| formula | space group | case | method | remark | result |
|---|---|---|---|---|---|
| Pd4AgAu3 | R-3m | - | GGA-PBEsol | - | bulk modulus B0 182 GPa |
| Cs2OsO2Cl4 | C2/m | - | HSE | - | lowest ω_opt(Γ) (< 0 if imaginary) 24.85 cm-1 |
| MgIr2Sn2 | P-3m1 | - | GGA-PBEsol | without LO-TO splitting | ω_max(Γ) 301 cm-1 |
| Ga2O3 | Pbcn | (010)-plane biaxial strain: +1% | MACE-MPA-0 (machine-learned potential) | - | strain energy Es 2.129 meV/atom; avg. in-plane stress (+ = tension) 3.449 GPa |
| CaPbCdO2I2 | Cm | - | r²SCAN | - | average ε∞ 4.970; static refractive index n(0) averaged over directions 2.229 |
| Mg2SrBr6 | P-62m | - | LAK | doubtful | mh* (harmonic average over directions) 0.935 m0 |
| Re5Ga | Cmmm | - | MACE-MPA-0 (machine-learned potential) | without LO-TO splitting | ω_max(Γ) 175 cm-1 |
| GaAlPSb | P-4m2 | at 4.5 GPa | r²SCAN | - | volume change -5.630 % |